AlBN<sub>2</sub> (11-20) (No. 160), 5.7-Å-thick slab / HSE06 / ionization potential 6.06 eV
InHBr (110) (No. 12), 12.7-Å-thick slab / LDA (remark: doubtful: the cells may differ in a second way, such as a distortion that only some of them made, so their differences needn't come from the stated change) / ionization potential 5.74 eV
ordered AgCl<sub>0.5</sub>Br<sub>0.5</sub> (010) (No. 42), 17.7-Å-thick slab / HSE06 / ionization potential 6.98 eV
K<sub>2</sub>HfH<sub>6</sub> (10-10) (No. 189), 16.3-Å-thick slab / TASK / ionization potential 3.77 eV
TiS<sub>3</sub> (No. 63), 2D slab, 2L / r2SCAN+D3(BJ) / ionization potential 5.53 eV
La2SbTe3 (P4/nmm), (100) surface, 8.8 Å film / HSE06 / ionization potential 4.92 eV
Cs<sub>2</sub>OsO<sub>2</sub>Cl<sub>4</sub> (100) (No. 139), 14.4-Å-thick slab / PBEsol / ionization potential 5.75 eV
TiGeTe<sub>6</sub> (No. 12), 2D slab, 1L / r2SCAN+D3(BJ) / ionization potential 4.91 eV
TlCdSbBr<sub>6</sub> (11-20) (No. 149), 7.1-Å-thick slab / HLE16 / ionization potential 8.44 eV
CaV<sub>3</sub>O<sub>8</sub> (110) (No. 12), 4.7-Å-thick slab / vdW-DF2 / ionization potential 6.35 eV
In<sub>2</sub>SnTeO<sub>8</sub> (010) (No. 65), 3.5-Å-thick slab / r2SCAN+D3(BJ) / ionization potential 6.77 eV
Tl2ReCl2Br4 (C2/m), (001) surface, 17.7 Å film / optB88-vdW (remark: not the ground state) / ionization potential 5.54 eV
CsBeF3 (P212121), (100) surface, 9.6 Å film / PBEsol / ionization potential 6.89 eV
CaLaCuTe<sub>3</sub> (010) (No. 11), 6.4-Å-thick slab / r2SCAN / ionization potential 4.15 eV
K<sub>2</sub>HgTe<sub>2</sub> (001) (No. 12), 8.4-Å-thick slab / PBEsol / ionization potential 4.03 eV
Fr<sub>2</sub>Tl<sub>3</sub>I<sub>5</sub> (010) (No. 12), 5.1-Å-thick slab / r2SCAN / ionization potential 5.30 eV
ordered PbSe<sub>0.75</sub>Te<sub>0.25</sub> (100) (No. 11), 10.1-Å-thick slab / r2SCAN (remark: doubtful: the cells may differ in a second way, such as a distortion that only some of them made, so their differences needn't come from the stated change) / ionization potential 4.75 eV
CuPdBiSe<sub>3</sub> (010) (No. 19), 11.9-Å-thick slab / HISS / ionization potential 5.90 eV
In<sub>2</sub>Ga<sub>4</sub>Te<sub>3</sub>Se<sub>3</sub> (No. 8), 2D slab, 2L / r2SCAN+D3(BJ) (remark: doubtful) / ionization potential 5.57 eV
ZnAs2 (P21/c), (001) surface, 11.7 Å film / HSE12 / ionization potential 5.47 eV
BaCaO2 (Pnma), (010) surface, 9.2 Å film / PBEsol / ionization potential 2.27 eV
In5NP3As (Cm), (010) surface, 4.0 Å film / MS1 / ionization potential 5.54 eV
Mg<sub>2</sub>GeO<sub>4</sub> (001) (No. 70), 5.4-Å-thick slab / vdW-DF2 / ionization potential 7.00 eV
ordered In<sub>0.5</sub>Al<sub>0.5</sub>As<sub>0.5</sub>Sb<sub>0.5</sub> (11-20) (No. 160), 6.5-Å-thick slab / r2SCAN / ionization potential 5.16 eV
SiSn (P4322), (001) surface, 8.9 Å film, hydrogen-capped / WC / ionization potential 4.93 eV
CaAl<sub>2</sub>O<sub>4</sub> (010) (No. 11), 9.4-Å-thick slab / PBEsol / ionization potential 5.46 eV
TaS<sub>2</sub>H (No. 160), 2D slab, 2L / HSE12 / ionization potential 7.04 eV
ordered ZrS<sub>1.25</sub>Se<sub>0.25</sub>Te<sub>0.5</sub> (No. 6), 2D slab, 2L / r2SCAN+SOC (remark: doubtful) / ionization potential 5.29 eV
WMoS2Se2, sheet / vdW-DF2 (remark: doubtful) / ionization potential 6.23 eV
Al<sub>2</sub>BAs<sub>3</sub> (010) (No. 44), 5.7-Å-thick slab / WC / ionization potential 4.55 eV
SC16 GaAs (001) (No. 205), 6.9-Å-thick slab / WC / ionization potential 5.24 eV [expt.: GaAs (F-43m): ionisation energy 5.4 eV ((001) face, c(2x8) reconstruction, corrected value, ultraviolet photoemission)]
LaVO4 (P4/nbm), (100) surface, 11.5 Å film / r2SCAN / ionization potential 7.24 eV